Computed values

EuPdI4O12 (P1), 151Eu Mössbauer parameters; r2SCAN; europium isomer shift referenced to EuF3 -10.2 mm/s; Eu quadrupole interaction eQV_zz 17.03 mm/s; Eu-site Vzz 13.5 ×10²¹ V/m²; (Vxx − Vyy)/Vzz at the Eu site 0.58
ScCuEuS3 (Cmcm), 151Eu Mössbauer parameters; r2SCAN; europium isomer shift referenced to EuF3 -12.2 mm/s; Eu quadrupole interaction eQV_zz 4.67 mm/s; Eu-site Vzz 3.72 ×10²¹ V/m²; (Vxx − Vyy)/Vzz at the Eu site 0.69
ZnEuPH (P6_3mc), 151Eu Mössbauer parameters; r2SCAN; europium isomer shift referenced to EuF3 -10.4 mm/s; Eu quadrupole interaction eQV_zz -1.66 mm/s; Eu-site Vzz -1.32 ×10²¹ V/m²; (Vxx − Vyy)/Vzz at the Eu site 0.00
Eu4Os6O19 (I23), 151Eu Mössbauer spectrum; r2SCAN; europium isomer shift referenced to EuF3 -6.1 mm/s
AuEu (Pnma), 151Eu Mössbauer parameters; r2SCAN; europium isomer shift referenced to EuF3 -6.8 mm/s; Eu quadrupole interaction eQV_zz 7.91 mm/s; Eu-site Vzz 6.29 ×10²¹ V/m²; (Vxx − Vyy)/Vzz at the Eu site 0.80
Hf2Eu2O7 (Fd-3m), 151Eu Mössbauer parameters; r2SCAN; europium isomer shift referenced to EuF3 0.0 mm/s
TlEuOs2O8 (C2/c), 151Eu Mössbauer spectrum; r2SCAN; europium isomer shift referenced to EuF3 -4.2 mm/s